When the nitrogen-on-oxygen substitutional defect in InGaZnO4 (amorphous, low density, 5.53 g/cm³) (q = 0, d(N–Zn) = 1.92, 1.96 Å, d(N–In) = 2.15 Å) is calculated with r²SCAN (remark: a learned potential made the glass), the atoms-in-molecules (AIM) charge on that nitrogen atom is -1.13 e.